Simulation summary

TaVGaC in P-3m1; r²SCAN; electrons per atom (filled shells, Ga 4p) 2.2; band centre from the Fermi level (filled shells, Ga 4p) -3.45 eV; electrons per atom (filled shells, C 2p) 3.3; band centre from the Fermi level (filled shells, C 2p) -4.95 eV
La2Te4O11 in C2/c; r²SCAN; mean Bader charge (La) 2.28 e; mean Bader charge (Te) 2.34 e; mean Bader charge (O) -1.26 e
HfTiMoCo in F-43m; r²SCAN; formation energy -0.1 eV per atom
Rb2KPaO4 in P2/m; HSE; computed least direct gap 4.30 eV; computed band gap with spin-orbit coupling 4.16 eV; computed least direct gap with spin-orbit coupling 4.16 eV
La4Cu3Si in Pmm2; r²SCAN; mean Bader charge (La) 1.12 e; mean Bader charge (Cu) -1.03 e; mean Bader charge (Si) -1.40 e
Ba2MgAu4Si3 in P-4m2; r²SCAN; mean Bader basin volume (Ba) 24.6 Å³; mean Bader basin volume (Mg) 6.8 Å³; mean Bader basin volume (Au) 27.1 Å³; mean Bader basin volume (Si) 18.2 Å³
ordered RhSn0.25Ge0.75 in Pm; r²SCAN; states at Fermi level with spin-orbit coupling 0.49 per eV per atom
NiNSe in P21/c; r2SCAN+rVV10; unscreened plasma energy of free electrons 2.13 eV; least unscreened plasma energy over polarisations 0.16 eV; lowest plasmon 3.91 eV; width of clear window above plasmon 0.00 eV; sunlight absorbed by an opaque piece 54 %; daylight through a 10 nm film 44 %